Relaxed structures from a DFT study of N on O's site near the interface of amorphous Al2O3 on amorphous In3GaZn2O8

They can include metastable forms and reference structures, such as a clean host or a free molecule. Learned potentials proposed many of the starting structures, and made any amorphous part.

A periodic cell (Al52Ga10In30NO157Zn20, charge +4, net moment 1 μB), relaxed in r2SCAN:
270
Lattice="11 0 0 0 11 0 0 0 26.1985" pbc="T T T"
O 0.316 10.046 0.238
O 7.553 9.449 0.299
In 8.255 3.435 0.481
In 2.586 3.766 0.663
O 5.577 7.152 0.664
Zn 6.882 0.191 0.819
Zn 3.573 0.356 0.779
O 9.267 5.094 1.071
Ga 5.774 5.265 1.054
In 3.504 7.461 1.107
In 9.416 9.111 1.122
O 6.016 3.169 1.198
O 1.356 7.715 1.179
O 3.896 5.225 1.436
In 0.113 6.022 1.399
Zn 0.098 2.426 1.633
O 3.303 9.682 1.749
O 9.243 2.205 1.823
O 3.342 2.043 1.931
Zn 1.369 9.707 1.943
O 1.101 3.968 2.293
O 9.504 7.447 2.404
O 5.888 0.095 2.5
O 0.905 0.793 2.609
Zn 8.514 5.694 2.743
O 8.924 10.49 2.691
In 5.372 2.111 2.84
O 6.579 5.62 2.788
O 4.05 7.291 3.183
Zn 4.207 5.216 3.402
Ga 2.386 1.546 3.468
In 4.409 9.53 3.518
Ga 10.404 0.106 3.586
O 0.281 9.416 3.602
Zn 9.025 2.682 3.654
O 0.647 6.498 3.659
O 7.258 1.962 3.934
O 9.596 4.485 4.117
Ga 10.26 7.724 4.094
O 4.778 3.556 4.248
In 7.38 10.731 4.219
O 3.638 0.432 4.301
In 0.762 4.449 4.339
Zn 2.415 7.157 4.27
O 6.222 8.993 4.313
In 6.459 6.941 4.516
O 10.197 1.473 4.795
O 2.702 5.326 4.844
O 1.85 2.6 4.902
O 8.585 7.126 4.988
O 3.071 8.773 5.218
Zn 1.287 9.457 5.263
In 6.536 2.813 5.66
O 6.932 4.917 5.692
O 8.929 10.219 5.71
O 10.935 8.078 5.863
Zn 4.448 0.521 6.033
In 3.388 3.839 6.009
O 6.463 0.535 6.058
In 9.004 5.041 6.057
O 5.276 6.989 6.265
Zn 1.36 1.555 6.518
O 4.721 2.387 6.646
O 0.221 4.73 6.612
In 9.518 0.937 6.747
O 1.029 10.673 6.688
O 8.439 2.893 6.785
In 8.926 8.438 6.826
Zn 0.454 6.616 7.033
In 4.017 8.362 7.092
Zn 5.901 5.48 7.228
O 2.293 2.89 7.63
O 9.391 6.472 7.571
O 4.348 10.446 7.69
O 1.889 7.766 7.811
O 7.167 8.846 7.941
O 4.21 4.769 8
Ga 0.952 9.42 8.039
O 0.019 1.699 8.1
In 6.535 10.869 8.074
In 0.491 3.716 8.53
O 8.488 0.648 8.639
O 10.247 9.033 8.601
In 4.13 2.629 8.65
In 7.843 2.848 8.798
O 6.869 4.829 8.857
O 6.005 1.765 9.024
Zn 8.515 5.843 9.136
O 4.315 8.124 9.221
O 9.557 4.143 9.485
Zn 1.208 0.92 9.577
O 1.799 10.04 9.552
Zn 2.365 7.464 9.705
In 6.554 8.292 9.817
In 4.865 5.38 9.882
In 3.87 10.259 9.886
O 3.053 1.424 10.2
O 1.628 4.018 10.292
Ga 10.177 8.204 10.274
O 6.004 10.272 10.284
O 8.526 7.333 10.371
In 9.232 0.425 10.609
O 0.603 7.093 10.611
O 4.665 3.468 10.659
O 8.002 2.16 10.93
O 0.012 1.437 10.981
Zn 6.004 1.93 11.009
O 3.229 6.305 11.039
O 6.046 6.628 10.973
Ga 2.95 3.052 11.257
O 9.818 9.615 11.433
In 9.039 3.866 11.498
In 1.38 5.482 11.84
O 3.764 9.545 11.959
Zn 7.822 6.912 12.217
In 4.565 7.456 12.223
O 5.447 1.2 12.649
O 10.713 3.678 12.599
O 7.793 4.994 12.601
Zn 5.693 10.31 12.661
Ga 0.034 1.816 12.795
O 2.706 4.005 12.813
O 6.309 8.465 12.751
N 2.258 1.409 12.923
O 9.801 0.536 13.263
Ga 9.891 9.5 13.358
O 8.82 7.94 13.517
In 2.499 9.235 13.529
O 2.874 0.741 13.637
O 0.609 5.792 13.756
O 3.449 7.419 13.914
O 0.569 8.678 13.866
O 5.703 3.843 14.13
Ga 5.987 2 14.2
Al 7.534 4.293 14.235
Zn 3.867 4.325 14.278
O 7.786 2.453 14.398
Al 10.992 4.208 14.386
O 0.684 2.437 14.457
O 6.385 10.454 14.648
In 7.18 8.514 14.699
O 9.322 4.554 14.883
Al 0.581 7.145 14.864
O 9.427 9.934 15.156
In 9.046 0.998 15.276
O 7.214 5.729 15.354
O 2.982 9.398 15.554
O 3.997 5.691 15.815
Al 3.604 7.563 15.786
O 5.235 1.528 15.88
O 10.147 7.179 15.925
Al 8.91 5.893 15.984
O 1.881 6.872 16.003
O 5.549 7.644 15.95
O 2.995 3.385 16.112
O 0.712 4.332 16.123
Al 1.153 2.526 16.235
Al 6.075 0.003 16.285
Al 5.702 5.809 16.368
Al 2.316 5.132 16.479
Al 9.742 8.852 16.5
O 10.289 2.112 16.647
Al 1.904 10.305 16.561
O 1.911 1.014 16.73
O 8.033 8.362 16.738
O 7.716 0.366 16.849
Al 4.485 2.789 16.914
O 0.339 9.576 17.031
O 5.641 4.133 17.179
O 5.417 9.776 17.373
Al 9.439 3.353 17.528
O 8.77 5 17.504
Al 6.461 8.201 17.526
O 3.724 7.717 17.804
O 7.803 2.775 17.971
O 6.519 6.33 17.991
Al 7.098 4.425 18.168
O 2.606 10.214 18.235
O 2.335 5.237 18.266
Al 7.765 1.1 18.44
O 4.118 1.97 18.425
Al 4.087 9.317 18.42
Al 2.462 1.13 18.73
O 1.33 2.593 18.675
Al 0.779 9.554 18.8
Al 2.625 6.863 18.901
O 6.327 0.49 19.22
O 10.093 3.421 19.187
O 1.268 7.921 19.196
Al 1.138 4.316 19.26
O 6.702 8.487 19.282
O 10.094 9.052 19.312
O 9.265 0.811 19.361
O 0.785 0.211 19.522
Al 10.821 1.801 19.533
O 10.995 5.655 19.482
Al 7.138 6.763 19.728
O 7.427 4.72 19.903
Al 10.603 7.366 19.942
Al 4.982 1.514 20.002
Al 9.356 4.981 19.994
O 8.87 6.758 19.985
O 4.441 9.315 20.184
Al 9.39 10.303 20.311
O 3.261 0.875 20.416
Al 6.284 9.938 20.374
O 3.388 6.679 20.482
O 1.878 4.229 20.921
O 5.872 6.359 20.916
O 5.847 2.799 20.979
O 7.89 10.177 21.113
O 0.423 1.901 21.241
Al 4.755 7.722 21.307
O 5.463 0.34 21.436
Al 6.069 4.604 21.374
Al 0.911 0.187 21.511
O 2.003 9.786 21.531
Al 3.717 10.466 21.521
O 9.772 4.608 21.666
Al 2.921 5.476 21.682
O 0.059 7.397 21.653
O 10.362 10.401 21.747
O 6.09 8.763 21.987
Al 1.348 3.045 22.143
Al 6.448 1.64 22.334
O 4.328 4.556 22.254
Al 1.624 8.123 22.411
Al 0.039 5.725 22.573
O 3.547 8.193 22.58
O 8.117 2.243 22.703
Al 7.479 9.53 22.713
O 1.816 6.266 22.793
O 7.131 4.816 22.859
O 2.744 2.39 23.045
Al 8.749 4.027 23.002
O 0.59 4.013 23.345
O 3.902 10.848 23.34
O 0.979 0.429 23.418
Al 10.378 9.963 23.448
O 8.921 8.859 23.499
O 6.967 0.053 23.59
Al 4.116 3.381 23.564
O 5.551 2.354 23.723
O 9.788 5.843 23.838
Al 2.605 0.839 23.918
O 0.692 8.794 23.877
O 4.957 6.399 24.128
Al 4.103 7.877 24.219
Al 8.504 1.475 24.288
Al 6.511 5.729 24.27
Al 5.353 10.771 24.378
Al 9.21 7.344 24.469
O 9.792 0.284 24.582
O 9.287 3.309 24.623
O 5.359 9.062 24.829
O 7.514 7.081 24.877
Al 0.013 3.833 24.985
O 3.997 3.368 25.343
Al 0.468 0.588 25.389
O 2.782 8.039 25.355
O 2.283 0.597 25.587
Al 5.676 2.569 25.629
O 6.578 4.563 25.607
Al 0.99 8.388 25.642
O 7.439 1.736 25.703
O 10.242 7.735 25.843
O 5.154 0.737 25.863
O 0.39 2.308 25.877
Al 6.528 8.194 25.853
O 1.002 4.926 25.972

A periodic cell (Al52Ga10In30NO157Zn20, charge +3), relaxed in r2SCAN:
270
Lattice="11 0 0 0 11 0 0 0 26.1985" pbc="T T T"
O 0.322 10.053 0.239
O 7.554 9.454 0.299
In 8.251 3.441 0.49
In 2.58 3.751 0.671
O 5.573 7.156 0.672
Zn 6.892 0.199 0.826
Zn 3.583 0.345 0.782
O 9.267 5.095 1.079
Ga 5.769 5.265 1.065
In 3.495 7.452 1.106
In 9.415 9.109 1.131
O 6.01 3.163 1.202
O 1.347 7.714 1.179
O 3.89 5.217 1.433
In 0.117 6.011 1.421
Zn 0.089 2.409 1.647
O 3.301 9.673 1.749
O 9.232 2.199 1.822
O 3.338 2.031 1.93
Zn 1.367 9.709 1.95
O 1.095 3.951 2.302
O 9.495 7.442 2.405
O 5.888 0.086 2.495
O 0.898 0.775 2.618
O 8.919 10.487 2.692
In 5.366 2.102 2.849
O 6.579 5.61 2.789
Zn 8.514 5.684 2.76
O 4.028 7.272 3.175
Zn 4.186 5.205 3.405
Ga 2.385 1.529 3.47
In 4.4 9.505 3.524
Ga 10.397 0.083 3.607
O 0.631 6.472 3.647
O 0.275 9.396 3.604
Zn 9.01 2.661 3.66
O 7.243 1.951 3.944
O 9.582 4.465 4.12
Ga 10.247 7.701 4.1
O 4.765 3.551 4.246
In 7.369 10.711 4.226
O 3.649 0.42 4.288
Zn 2.395 7.138 4.27
O 6.219 8.963 4.302
In 0.746 4.422 4.359
In 6.454 6.908 4.537
O 10.182 1.458 4.8
O 2.682 5.311 4.845
O 1.845 2.58 4.895
O 8.575 7.097 4.985
O 3.064 8.749 5.205
Zn 1.278 9.424 5.269
In 6.519 2.787 5.682
O 6.923 4.893 5.711
O 8.936 10.19 5.696
O 10.927 8.04 5.86
Zn 4.436 0.494 6.037
In 3.381 3.838 6.022
O 6.462 0.513 6.06
In 8.997 4.995 6.078
O 5.238 6.932 6.254
Zn 1.349 1.539 6.516
O 4.695 2.361 6.639
O 0.196 4.693 6.617
O 1.069 10.639 6.694
In 9.493 0.913 6.755
O 8.422 2.867 6.791
In 8.911 8.407 6.83
Zn 0.43 6.576 7.053
In 4.001 8.322 7.09
Zn 5.896 5.458 7.264
O 2.269 2.905 7.604
O 9.367 6.439 7.577
O 4.344 10.396 7.657
O 1.878 7.723 7.797
O 7.139 8.802 7.918
O 4.208 4.739 8.025
Ga 0.938 9.376 8.032
O 0.017 1.661 8.056
In 6.525 10.837 8.085
O 8.476 0.618 8.644
In 0.494 3.658 8.579
O 10.229 8.984 8.576
In 4.09 2.597 8.656
In 7.837 2.824 8.813
O 6.858 4.799 8.881
O 5.996 1.754 8.999
Zn 8.51 5.806 9.16
O 4.301 8.103 9.209
O 9.558 4.115 9.495
Zn 1.178 0.842 9.577
O 1.759 9.933 9.581
Zn 2.333 7.467 9.717
In 6.52 8.245 9.804
In 4.82 5.308 9.941
In 3.855 10.237 9.86
O 3.068 1.302 10.04
O 6.015 10.242 10.247
O 1.67 3.914 10.327
Ga 10.164 8.165 10.261
O 8.496 7.319 10.365
In 9.2 0.4 10.642
O 0.56 7.008 10.57
O 4.614 3.383 10.694
O 10.932 1.488 10.878
O 7.977 2.144 10.931
Zn 5.99 1.894 10.985
O 3.202 6.301 11.037
O 6.011 6.59 10.986
Ga 2.936 2.908 11.376
O 9.833 9.582 11.411
In 9.085 3.791 11.524
In 1.379 5.422 11.842
O 3.788 9.51 11.921
Zn 7.82 6.9 12.219
In 4.532 7.452 12.229
O 5.492 1.185 12.646
N 2.141 1.476 12.59
O 10.781 3.659 12.593
O 7.848 4.978 12.597
O 6.304 8.441 12.744
Zn 5.668 10.29 12.655
Ga 0.163 1.772 12.761
O 2.73 4.061 12.856
O 9.846 0.53 13.196
O 2.769 0.645 13.219
Ga 9.918 9.505 13.341
O 8.826 7.956 13.512
In 2.513 9.367 13.539
O 0.597 5.787 13.763
O 0.594 8.691 13.848
O 3.434 7.508 13.927
O 5.732 3.848 14.142
Ga 6.015 2.001 14.186
Al 7.556 4.3 14.234
Zn 3.893 4.342 14.293
O 7.819 2.455 14.382
Al 10.995 4.191 14.396
O 0.548 2.414 14.542
O 6.369 10.444 14.643
In 7.182 8.52 14.683
Al 0.607 7.161 14.839
O 9.329 4.55 14.907
O 9.462 9.977 15.137
In 9.144 1.052 15.245
O 7.23 5.754 15.349
O 2.994 9.445 15.581
O 4.009 5.726 15.812
Al 3.602 7.6 15.777
O 5.261 1.549 15.877
O 10.163 7.206 15.908
Al 8.931 5.915 15.979
O 1.887 6.893 16.009
O 5.562 7.672 15.957
O 3.008 3.412 16.121
Al 1.137 2.544 16.249
O 0.715 4.351 16.154
Al 6.106 0.023 16.272
Al 5.713 5.841 16.362
Al 2.323 5.153 16.481
Al 9.759 8.882 16.47
Al 1.911 10.346 16.575
O 8.052 8.401 16.731
O 7.748 0.407 16.82
O 1.923 1.054 16.78
O 10.297 2.101 16.753
Al 4.504 2.812 16.903
O 0.344 9.611 17.04
O 5.651 4.165 17.178
O 5.44 9.809 17.38
Al 9.447 3.389 17.547
O 8.782 5.038 17.513
Al 6.481 8.233 17.521
O 3.733 7.746 17.809
O 7.808 2.812 17.985
O 6.533 6.36 17.994
Al 7.106 4.461 18.168
O 2.344 5.266 18.274
O 2.612 10.239 18.251
Al 7.788 1.126 18.416
O 4.141 2.001 18.423
Al 4.099 9.347 18.411
Al 2.477 1.167 18.724
O 1.345 2.625 18.715
Al 0.785 9.582 18.806
Al 2.632 6.893 18.9
O 6.354 0.519 19.218
O 10.099 3.457 19.207
O 1.276 7.95 19.207
Al 1.145 4.348 19.267
O 6.716 8.514 19.283
O 10.105 9.078 19.331
O 9.268 0.841 19.373
O 0.786 0.234 19.539
Al 10.828 1.829 19.529
O 0.003 5.688 19.494
Al 7.146 6.79 19.73
O 7.431 4.752 19.908
Al 5.003 1.542 19.991
Al 9.364 5.011 20.003
O 8.877 6.787 20.003
Al 10.61 7.396 19.951
O 4.452 9.344 20.183
Al 9.398 10.334 20.317
O 3.279 0.908 20.412
Al 6.297 9.967 20.366
O 3.392 6.705 20.487
O 1.877 4.262 20.935
O 5.877 6.388 20.92
O 5.857 2.827 20.982
O 7.899 10.196 21.117
O 0.42 1.924 21.251
Al 4.757 7.751 21.303
O 5.478 0.368 21.431
Al 6.079 4.631 21.374
Al 0.911 0.21 21.514
O 2.016 9.816 21.543
Al 3.728 10.504 21.511
O 9.778 4.631 21.675
Al 2.927 5.504 21.689
O 0.068 7.42 21.664
O 10.365 10.421 21.759
O 6.09 8.787 21.992
Al 1.349 3.068 22.147
Al 6.454 1.666 22.333
O 4.333 4.579 22.257
Al 1.632 8.146 22.418
Al 0.045 5.744 22.581
O 3.551 8.201 22.586
O 8.123 2.263 22.71
Al 7.483 9.547 22.712
O 1.82 6.285 22.806
O 7.135 4.835 22.867
O 2.748 2.408 23.045
Al 8.758 4.051 23.013
O 3.913 10.869 23.334
O 0.984 0.449 23.428
O 0.593 4.029 23.358
O 8.921 8.87 23.5
Al 10.377 9.973 23.454
O 6.973 0.066 23.595
Al 4.12 3.399 23.565
O 5.556 2.373 23.724
O 9.783 5.858 23.84
Al 2.614 0.856 23.919
O 0.697 8.813 23.882
O 4.953 6.403 24.146
Al 4.101 7.882 24.225
Al 8.508 1.488 24.292
Al 6.508 5.736 24.281
Al 5.359 10.777 24.377
Al 9.203 7.357 24.472
O 9.795 0.295 24.587
O 9.292 3.321 24.632
O 5.355 9.069 24.835
O 7.509 7.091 24.883
Al 0.019 3.836 24.998
O 3.994 3.37 25.344
Al 0.479 0.592 25.388
O 2.778 8.043 25.358
O 2.295 0.604 25.588
Al 5.673 2.571 25.633
O 6.578 4.57 25.616
Al 0.986 8.395 25.647
O 7.44 1.744 25.704
O 10.236 7.751 25.84
O 5.157 0.741 25.86
O 0.398 2.311 25.887
Al 6.523 8.2 25.862
O 1.004 4.929 25.985

A periodic cell (Al52Ga10In30NO157Zn20, charge +1), relaxed in r2SCAN:
270
Lattice="11 0 0 0 11 0 0 0 26.1985" pbc="T T T"
O 7.534 9.491 0.231
O 0.297 10.083 0.21
In 8.212 3.519 0.418
O 5.522 7.18 0.609
In 2.549 3.752 0.658
Zn 6.92 0.248 0.798
Zn 3.561 0.346 0.753
O 9.221 5.18 0.987
Ga 5.72 5.293 1.047
In 3.444 7.46 1.089
O 1.296 7.75 1.137
In 9.386 9.116 1.075
O 5.968 3.186 1.15
O 3.848 5.223 1.421
In 0.083 6.034 1.397
Zn 0.037 2.398 1.631
O 9.168 2.224 1.703
O 3.261 9.68 1.719
O 3.281 2.025 1.91
Zn 1.327 9.723 1.955
O 1.039 3.952 2.257
O 5.857 0.094 2.424
O 9.461 7.485 2.379
O 0.861 0.785 2.587
O 8.864 10.509 2.595
O 6.529 5.645 2.746
Zn 8.466 5.724 2.703
In 5.322 2.103 2.792
O 3.941 7.269 3.144
Zn 4.144 5.19 3.428
Ga 2.346 1.528 3.487
Zn 8.874 2.709 3.536
In 4.305 9.457 3.536
Ga 10.328 0.08 3.552
O 0.588 6.49 3.577
O 0.254 9.429 3.628
O 7.159 1.957 3.925
O 9.453 4.493 3.982
Ga 10.22 7.719 4.09
O 4.714 3.514 4.211
O 6.158 8.935 4.242
In 7.285 10.7 4.153
O 3.598 0.379 4.261
In 0.664 4.42 4.297
Zn 2.322 7.113 4.272
O 10.052 1.508 4.636
In 6.445 6.892 4.568
O 2.661 5.278 4.822
O 1.78 2.554 4.917
O 8.568 7.121 4.978
O 2.963 8.715 5.191
Zn 1.201 9.487 5.364
In 6.325 2.853 5.623
O 8.896 10.17 5.574
O 6.878 4.965 5.667
O 10.897 8.059 5.863
Zn 4.352 0.467 6.039
O 6.409 0.518 6.011
In 8.98 4.986 6.024
In 3.151 3.869 6.187
O 5.133 6.853 6.213
O 0.121 4.804 6.286
In 9.191 1.024 6.516
Zn 1.191 1.586 6.573
O 4.51 2.341 6.619
O 8.172 2.933 6.737
In 8.955 8.404 6.831
O 1.245 10.639 6.864
Zn 0.419 6.529 7.04
In 3.898 8.213 7.069
Zn 5.868 5.439 7.285
O 10.642 1.89 7.643
O 9.378 6.406 7.605
O 4.37 10.246 7.573
O 2.109 2.88 7.791
O 1.819 7.699 7.848
O 7.173 8.713 7.86
In 6.489 10.744 8.007
O 4.192 4.666 8.061
Ga 0.962 9.418 8.19
O 8.393 0.571 8.474
In 3.99 2.486 8.705
O 10.224 9.043 8.702
In 7.784 2.796 8.807
O 5.961 1.705 8.938
O 6.851 4.807 8.897
In 0.411 2.99 9.174
Zn 8.615 5.689 9.204
O 4.398 7.943 9.155
O 9.48 3.962 9.697
In 6.566 8.082 9.744
Zn 2.253 7.453 9.808
O 1.844 9.559 9.825
In 4.006 10.032 9.793
O 3.265 0.972 9.914
In 4.78 5.194 10.008
O 6.149 10.116 10.174
In 9.284 0.243 10.312
O 8.505 7.245 10.403
Ga 10.166 8.102 10.355
O 10.968 1.384 10.571
O 1.713 3.719 10.61
Zn 1.583 0.298 10.721
O 0.5 6.887 10.674
O 4.552 3.244 10.76
Zn 5.939 1.672 10.904
O 7.967 1.899 10.898
O 3.179 6.264 11.052
O 6.014 6.479 11.051
O 9.899 9.601 11.443
Ga 2.985 2.764 11.715
In 8.953 3.504 11.72
In 1.404 5.349 11.937
O 3.914 9.424 11.881
Zn 7.842 6.821 12.27
In 4.547 7.394 12.26
N 2.075 1.18 12.429
O 5.515 1.129 12.657
Zn 5.662 10.222 12.67
O 10.676 3.544 12.774
O 8.003 4.932 12.826
O 6.343 8.372 12.802
Ga 0.409 1.791 13.044
O 2.828 4.113 12.993
O 10.137 0.499 13.413
Ga 10.024 9.508 13.376
O 8.911 7.932 13.497
In 2.621 9.506 13.55
O 2.596 0.563 13.655
O 0.571 5.72 13.867
O 3.416 7.536 13.932
O 0.68 8.694 13.875
Ga 6.081 1.932 14.185
O 5.807 3.787 14.261
O 7.912 2.396 14.372
Al 7.605 4.245 14.429
Zn 3.987 4.353 14.397
Al 10.962 4.183 14.563
O 0.677 2.541 14.741
In 7.29 8.575 14.665
O 6.396 10.46 14.67
Al 0.688 7.171 14.837
O 9.335 9.887 15.172
In 9.257 1.02 15.33
O 9.346 4.425 15.388
O 7.264 5.721 15.469
O 3.115 9.413 15.641
Al 3.646 7.617 15.766
O 5.328 1.568 15.916
O 4.056 5.754 15.853
O 10.281 7.211 15.937
O 1.937 6.886 16.035
O 5.631 7.693 15.959
O 3.032 3.474 16.209
Al 8.857 6.17 16.217
Al 6.15 0.042 16.3
Al 1.243 2.572 16.445
O 0.668 4.366 16.436
Al 5.728 5.867 16.43
Al 9.845 8.862 16.492
Al 2.015 10.376 16.527
Al 2.347 5.184 16.556
O 7.806 0.393 16.842
O 2.066 1.061 16.811
O 8.17 8.113 16.753
O 10.383 2.041 16.887
Al 4.551 2.836 16.919
O 0.413 9.672 16.966
O 5.679 4.186 17.247
Al 9.639 3.64 17.258
O 5.516 9.816 17.402
Al 6.527 8.223 17.518
O 8.842 5.245 17.741
O 7.972 2.933 17.813
O 3.79 7.74 17.829
O 6.511 6.393 18.045
Al 7.171 4.485 18.185
O 2.659 10.236 18.248
O 2.392 5.313 18.33
Al 7.86 1.271 18.357
O 4.188 2.02 18.426
Al 4.14 9.349 18.387
O 1.435 2.667 18.606
Al 2.532 1.177 18.698
Al 0.835 9.639 18.738
Al 2.647 6.945 18.916
O 10.243 3.582 19.059
O 6.428 0.636 19.181
Al 1.094 4.394 19.204
O 1.298 8.022 19.193
O 10.111 9.151 19.221
Al 10.848 1.894 19.337
O 6.777 8.567 19.267
O 0.813 0.29 19.444
O 9.286 0.932 19.355
O 0.037 5.81 19.468
Al 7.16 6.84 19.752
O 7.437 4.773 19.926
Al 9.39 5.09 19.861
Al 10.613 7.484 19.925
Al 5.037 1.586 19.973
O 8.883 6.867 20.025
O 4.491 9.382 20.159
Al 9.407 10.404 20.243
Al 6.33 10.03 20.316
O 3.292 0.947 20.399
O 3.399 6.772 20.504
O 1.846 4.314 20.89
O 5.884 6.433 20.923
O 5.861 2.868 20.974
O 0.427 1.981 21.121
O 7.923 10.252 21.078
Al 4.771 7.798 21.311
Al 0.924 0.277 21.407
O 5.502 0.402 21.383
Al 6.088 4.668 21.351
O 2.021 9.869 21.482
Al 3.739 10.535 21.475
O 9.79 4.678 21.567
O 0.067 7.51 21.635
Al 2.911 5.532 21.652
O 10.392 10.458 21.672
O 6.114 8.83 21.973
Al 1.31 3.109 22.08
O 4.319 4.609 22.221
Al 6.465 1.704 22.315
Al 1.636 8.208 22.377
Al 0.029 5.799 22.492
O 3.548 8.287 22.57
O 8.129 2.32 22.674
Al 7.498 9.61 22.672
O 7.135 4.876 22.843
O 1.804 6.334 22.759
Al 8.787 4.142 22.949
O 2.712 2.457 22.999
O 0.964 0.505 23.343
O 0.557 4.067 23.306
O 3.913 10.934 23.284
O 8.942 8.941 23.447
Al 10.408 10.052 23.38
Al 4.095 3.428 23.524
O 6.954 0.112 23.551
O 5.535 2.41 23.688
O 9.729 5.912 23.724
O 0.713 8.886 23.845
Al 2.588 0.894 23.858
O 4.941 6.456 24.067
Al 6.492 5.784 24.242
Al 4.078 7.924 24.206
Al 8.531 1.575 24.259
Al 5.346 10.82 24.343
Al 9.181 7.411 24.397
O 9.8 0.356 24.535
O 9.298 3.379 24.587
O 7.487 7.151 24.825
O 5.318 9.116 24.811
Al 0.03 3.853 24.962
O 3.959 3.395 25.304
O 2.749 8.05 25.33
Al 0.47 0.616 25.369
O 2.283 0.598 25.525
O 7.42 1.796 25.64
Al 5.64 2.591 25.595
O 6.54 4.629 25.584
Al 0.962 8.434 25.61
O 5.134 0.775 25.826
O 10.217 7.783 25.765
Al 6.489 8.238 25.825
O 0.411 2.336 25.857
O 0.99 4.957 25.952
